1. V8CdIr7 in C2/m, No. 12, distant dopant pair: AM05 density of states within about 0.4 eV of the Fermi level 0.949 states/eV per atom
2. La2Rh3AuGa4 in P-4m2, No. 115, V_La[0], 30 atoms/cell: DFT (r2SCAN) density of states within about 0.4 eV of the Fermi level 0.637 states/eV per atom
3. Pt3Ag2 in P1, No. 1, Pb_Ag (site 3 of 4), 1 out of 12: DFT (r2SCAN) density of states within about 0.4 eV of the Fermi level 0.708 states/eV per atom
4. Zr4P3S in R-3m, No. 166, Hf_Zr (next to 6 P), 1 out of 16: optPBE-vdW (remark: doubtful: the cells may differ in a second way, such as a distortion that only some of them made, so their differences needn't come from the stated change) density of states within about 0.4 eV of the Fermi level 0.456 states/eV per atom
5. ordered W0.5Mo0.5Ge0.5Si1.5 in P4mm, No. 99, Sn_Si (next to 4 Ge, 1 Mo, 1 Si and 4 W), 1 out of 12: DFT (r2SCAN) density of states within about 0.4 eV of the Fermi level 0.136 states/eV per atom
6. Zr3Pd2Zn7 in C2/m, No. 12, W_Zr (15-fold site), 1 out of 9: r2SCAN+SOC density of states within about 0.4 eV of the Fermi level 0.703 states/eV per atom
7. MoAl12 in Im-3, No. 204, vanadium substituting for molybdenum, 1 out of 4: vdW-DF2 (remark: doubtful) density of states within about 0.4 eV of the Fermi level 0.378 states/eV per atom
8. LaAu4 in I4/mmm: optB88-vdW density of states within about 0.4 eV of the Fermi level 0.364 states/eV per atom